harmonic transition-state theory on rev-vdW-DF2 run on reaction Al(C2H5)* → Al* + C2H5* on Al-terminated Al3Ti(110) (remark: this method missed its lab check on barriers) finished: log10 of the forward rate constant in s⁻¹ (200 °C) = 1.4, log10 of the forward rate constant in s⁻¹ (300 °C) = 3.3, log10 of the forward rate constant in s⁻¹ (400 °C) = 4.7, log10 of the backward rate constant in s⁻¹ (300 °C, per site at unit coverages) = 7.6
r2SCAN+rVV10 run on Ge(100)-(2×1), with one H on each dimer atom, reaction SiH4 → SiH3* + H*, 1.28 nm² cell finished: Si-Ge distance at the transition state (a bond that the reaction forms) = 3.46 Å, H-Ge distance at the transition state (a bond that the reaction forms) = 1.93 Å, Si-H distance at the transition state (a bond that the reaction breaks) = 1.52 Å, lower bound on the transition state's imaginary frequency = 133 cm-1
RPBE//rev-vdW-DF2 run on reaction RhCp(CO)2(g) + 5 (CH3)2NNH2(g) → Rh(s) + 5 CH3NCH2(g) + 5 HCN(g) + 2 CO(g) + 15/2 H2(g) (remark: this method missed its lab check, putting depositions too far uphill) finished: electronic reaction energy = 7.88 eV, reaction free energy with each gas at 1 bar (200 °C) = -3.84 eV, reaction free energy with each gas at 1 bar (300 °C) = -5.80 eV, reaction free energy with each gas at 1 bar (400 °C) = -7.77 eV
LDA on r2SCAN+rVV10 geometries run on a shorted capacitor of tetragonal (P4mm) BaTiO3 (001) between Pd(001) electrodes, 16 cation planes thick, ending in TiO2 below and BaO above, fcc Pd strained to fit the film, abrupt single-domain model, polarized toward the top interface (remark: the same calculation in HSE06 missed its lab check) finished: electron barrier (interface that the polarization points away from) = 0.39 eV, electron barrier (interface that the polarization points toward) = 0.53 eV, hole barrier (interface that the polarization points away from) = 1.39 eV, hole barrier (interface that the polarization points toward) = 1.25 eV
r2SCAN meta-GGA run on amorphous InGaZnO4 (cooled at 3 K/ps), O atom (bonded to 2 In, 1 Ga and 1 Zn; to 2 In and 2 Zn without the defect; 3.36 Å from the defect) at an O vacancy holding two H (charge +2; as one H on metal and a hydroxyl; the missing O was bonded to 1 In, 1 Ga and 2 Zn; nearest metals Ga at 1.9 Å, Zn at 2.1 Å, Zn at 2.5 Å, In at 2.6 Å and Ga at 3.5 Å) (remark: not checked against measurements; a learned potential made the glass; includes a lasting rearrangement of the glass; without the cell's charged background, about 0.2 eV higher per unit of positive charge; with the core hole its sign may differ) finished: initial-state O 1s binding-energy shift (relative to its element's mean in the defect-free film) = 0.25 eV, initial-state O 1s binding-energy shift (relative to the same atom without the defect) = 0.50 eV
RPBE run on B2 ScAl (space group Pm-3m) (remark: not checked against measurements) finished: squared Drude plasma energy = 12.5 eV²
r2SCAN + dilute-defect thermodynamics run on Ni5Al3 (space group Cmmm), interstitial Ni, with the a axis shorter than b (remark: not checked against measurements; a host atom left its site as it relaxed; may not be converged with the cell's size) finished: effective formation energy at low temperature (stoichiometric crystal) = 3.85 eV
DFT (PBEsol) run on Mo (space group Im-3m), adsorbed atomic F on the (110) surface, unreconstructed, with the step along [1-11], on the vicinal (5 4 -1) surface with terraces 11.5 Å wide, one F per 8.1 Å of step, with F at the step, bonded to 2 Mo of the terrace and 1 Mo of the step's foot finished: height above the unrelaxed step edge = -0.73 Å, offset from the unrelaxed step edge towards the lower terrace = 3.27 Å, shortest F-Mo distance = 2.10 Å
HSE06 on r2SCAN+rVV10 geometries run on 180° domain boundary on (11-20) in wurtzite ZnO, a-plane (armchair) inversion domain boundary, +2% basal-plane biaxial strain (remark: not checked against measurements) finished: wall energy = 147.4 mJ/m², barrier for the whole wall to move one step = 101.1 mJ/m²
LAK on r2SCAN geometries run on amorphous oxide with a metal composition of In:Ga:Zn = 1:1:4, Ga atom (bonded to 4 O; 3.79 Å from the defect) at an O vacancy (charge +2; the missing O was bonded to 1 In, 1 Ga and 2 Zn; nearest metals Ga at 2.0 Å, Zn at 2.1 Å, Zn at 2.6 Å, In at 2.7 Å and Zn at 3.2 Å) (remark: such values missed their lab check; a learned potential made the glass; includes a lasting rearrangement of the glass) finished: quadrupole coupling C_Q of ⁷¹Ga = 21.2 MHz
TASK run on interstitial H near the interface of HfO2/SiO2 on Si(110), 0.1 Å into the amorphous SiO2 from interface 3, the second interface of SiO2 with HfO2, bonded to 1 O at charge +1, bonded to 2 Hf at charge -1 (remark: one site in one model; the same calculation in HSE06 missed its lab check) finished: effective correlation energy U (charge 0) = -2.85 eV
r2SCAN+rVV10//rev-vdW-DF2 run on MoBr3(ads) on Si-terminated MoSi2(112), tetragonal phase (remark: the same calculation in rev-vdW-DF2 missed its lab check) finished: adsorption energy (negative if bound) = -5.07 eV, formation energy (against Mo(s), HBr(g) and H2(g)) = -4.63 eV